h-BN (P63/mmc), complex formed by a C dopant on a B site and a B vacancy, at the measured lattice, charge -1, spin 1/2, about Cs symmetry, nucleus: B with 3 N at 1.40 to 1.49 Å, 3.75 Å from the atom with the most spin by r2SCAN on HSE06 geometries -> quadrupole coupling eQVzz/h of ¹¹B 3.47 MHz, net spin on the atom (in its Voronoi cell) 0.010 electrons